{"formula": "bare Mo(110)", "case": "reaction BH3 → BH2* + H* (dissociative adsorption), 1.12 nm² cell", "xc": "transition-state theory on RPBE//r²SCAN+rVV10", "remark": "r2SCAN+rVV10 missed its lab check on barriers", "log10(k/s⁻¹) from the adsorbed state at 100 °C": 9.6, "log10(k/s⁻¹) from the adsorbed state at 200 °C": 10.5, "log10(k/s⁻¹) from the adsorbed state at 300 °C": 11.1, "log10(k/s⁻¹) from the adsorbed state at 400 °C": 11.5}
{"formula": "bromellite (beryllium oxide)", "case": "beryllium–oxygen divacancy, global-minimum configuration found for each charge state", "xc": "DD-r²SCAN", "remark": "not checked against measurements", "P_min (q = 0), lowest principal value of the elastic dipole tensor Pij (P > 0 for expansion) [eV]": 4.6, "P2 (q = 0), elastic dipole tensor eigenvalue with P1 ≤ P2 ≤ P3 (positive for expansion) [eV]": 8.1, "largest eigenvalue of the defect force-dipole tensor at charge 0 (positive when the defect expands the lattice) [eV]": 9.5}
{"formula": "In-Ga-Zn oxide (amorphous, 1:4:1 metal atomic ratio)", "case": "O atom (bonded to 1 In, 1 Ga and 1 Zn at 1.84 to 2.07 Å) (the lower in coupling of 2 such), defect-free, melt-quenched sample 1", "xc": "r²SCAN with semicore states", "remark": "such values missed their lab check; a learned potential made the glass", "electric quadrupole coupling constant C_Q of the O-17 nucleus [MHz]": 3.16}
{"formula": "isolated neutral Te–Xe atom pair", "case": "lowest-energy electronic state found", "xc": "scalar-relativistic r²SCAN", "energy of the second-lowest electron configuration found relative to the lowest at r = 2.6 Å [eV]": 0.76, "energy of the second-lowest electron configuration found relative to the lowest at r = 2.8 Å [eV]": 0.07, "energy of the second-lowest electron configuration found relative to the lowest at r = 3 Å [eV]": 0.44, "energy of the second-lowest electron configuration found relative to the lowest at r = 3.25 Å [eV]": 0.53, "energy of the second-lowest electron configuration found relative to the lowest at r = 3.5 Å [eV]": 0.29, "energy of the second-lowest electron configuration found relative to the lowest at r = 3.75 Å [eV]": 0.16}
{"formula": "a-InGaZnO₄ at a low density of 5.24 g/cm³", "case": "O atom (bonded to 1 In and 2 Ga; 2.91 Å from the defect) at interstitial H (charge -1; as a hydroxyl; nearest metals Ga at 2.6 Å, In at 2.7 Å, In at 2.7 Å, In at 2.9 Å and Zn at 3.0 Å)", "xc": "HSE06 on r²SCAN geometries", "remark": "such values missed their lab check; a learned potential made the glass; metals trap two of the electrons, and in HSE06 such forms are almost never as stable as charge +1; includes a lasting rearrangement of the glass", "electric quadrupole coupling constant C_Q of the O-17 nucleus [MHz]": 5.49}
{"formula": "monoclinic hafnia", "case": "C at the O position paired with Mg at the Hf position, global-minimum configuration found for each charge state", "xc": "DD-r²SCAN", "remark": "its two charges lie on unlike sites or axes; not checked against measurements", "charge-state transition level (1+/0) referenced to the VBM [eV]": 3.89, "pressure coefficient of the (+1/0) charge transition level with respect to the valence band edge [meV/GPa]": 24, "linear pressure coefficient of E_CBM − ε(+1/0) [meV/GPa]": -16}
{"formula": "hydroxylated α-cristobalite SiO₂(101) surface with a single-silanol density of 4.9 OH/nm²", "case": "etch step (*NH)(*O)2SiF + CH3F(g) → (*O)2SiF2···*NH(CH3) (CH3F adding across the Si-N back bond; NH in place of one of the site's O neighbours), cell area 1.63 nm²", "xc": "transition-state theory on rev-vdW-DF2//r²SCAN+rVV10", "remark": "r2SCAN+rVV10 missed its lab check on barriers", "log10 of the reaction rate per free site (s⁻¹) from the gas at 1 Torr and 25 °C": -34.6, "log10 of the reaction rate per free site (s⁻¹) from the gas at 1 Torr and 250 °C": -19.1, "log10 of the reaction rate per free site (s⁻¹) from the gas at 1 Torr and 600 °C": -10.6, "log10(k/s⁻¹) from the adsorbed state at 25 °C": -28.7, "log10(k/s⁻¹) from the adsorbed state at 250 °C": -11.5, "log10(k/s⁻¹) from the adsorbed state at 600 °C": -2.3}
{"formula": "In-Ga-Zn oxide (amorphous, 2:2:1 metal atomic ratio)", "case": "In atom (bonded to 5 O and 1 H; to 6 O without the defect; 1.93 Å from the defect) at interstitial H (charge -1; as H on metal; nearest metals Zn at 1.9 Å, In at 1.9 Å, In at 2.1 Å, In at 3.2 Å and In at 3.3 Å)", "xc": "DFT-r2SCAN", "remark": "such values missed their lab check, which had only other elements; a learned potential made the glass; usually not the lowest form at this charge", "quadrupole coupling constant C_Q of ¹¹⁵In [MHz]": -144, "quadrupolar asymmetry": 0.66}
{"formula": "OH on Se's site in free-standing monolayer 1T-HfSe2", "xc": "DFT-HSE06", "remark": "such sites, shapes and spins missed their lab check", "overall spin moment when the charge is +1 [μ_B]": 0.0, "overall spin moment when the charge is -1 [μ_B]": 0.0}
{"formula": "zinc-blende GeSi", "sg": "F-43m", "case": "Cr on Si's site, ordered model, neutral, 2 unpaired electrons", "xc": "DFT-r2SCAN", "isotropic on-site force constant of Cr [eV/Å²]": 10.6}
{"formula": "near-interface oxygen vacancy in a-HfO₂/a-InGa₃Zn₂O₈", "case": "mixed Ga/In/Zn coordination (2/1/1), 1.7 Å inside a-InGa₃Zn₂O₈ from interface 2", "xc": "DFT-HSE06", "remark": "one site in one model; this method missed its lab check", "isotropic HFCC (115In) of the atom with the largest spin population, charge state +1 [MHz]": 5812.4}
{"formula": "dissociation of adsorbed CH₃C(C)C(C)CH₂ into adsorbed CH₃C(C)C(C)CH and H on Ru(101̄1)", "xc": "r²SCAN+rVV10//rev-vdW-DF2", "remark": "the same calculation in rev-vdW-DF2 missed its lab check", "activation energy from the adsorbed reactant [eV]": 0.69}
{"formula": "an O vacancy near the interface of amorphous Al2O3 on amorphous In3GaZn2O8", "case": "0.4 Å into the amorphous In3GaZn2O8 from interface 1, total charge 0, reaction: the O vacancy + H2 → 2 H on its cations", "xc": "r²SCAN+rVV10", "remark": "one path at one site in one model; not checked against measurements", "EIS relative to neutral site + H₂(g) [eV]": 0.21, "ETS − E(site⁰) − E(H₂, gas) [eV]": 0.93, "final-state energy relative to the isolated neutral site and gas-phase H₂ [eV]": -0.33}
{"formula": "α-Al2O3", "sg": "R-3c", "case": "N on O's site next to a vacancy of O, in the lowest form on its migration path", "xc": "DFT-PBEsol", "remark": "a rival form or path lies close; not checked against measurements", "algebraically smallest eigenvalue of Pij, the elastic dipole tensor, in the -1 charge state with EF at the valence-band edge (positive if the crystal expands) [eV]": -2.2, "intermediate principal double-force moment of the defect (elastic dipole, positive = expansive), charge -1, Fermi level at the top of the valence band [eV]": 3.0, "highest elastic dipole principal value for the defect with charge -1, Fermi level at the top of the valence band (expansion positive) [eV]": 8.0}
{"formula": "isolated neutral Rh–In atom pair", "case": "lowest-energy state found, separate α and β spatial orbitals", "xc": "scalar-relativistic LDA", "remark": "unlike r2SCAN's", "net number of unpaired electrons at 0.4 Å": 2, "net number of unpaired electrons at 0.45 Å": 2, "net number of unpaired electrons at 1.2 Å": 0.00, "net number of unpaired electrons at 2.2 Å": 0.00}
{"formula": "dissociative ionization of gaseous Cr(CO)₃ by electron impact to give Cr(CO)₂ + CO⁺ + 2 e⁻", "xc": "B2GP-PLYP-D3(BJ)//ωB97X-D3(BJ)", "remark": "not checked against measurements; a ground state's spin is unsure", "thermochemical threshold at 0 K [eV]": 15.38}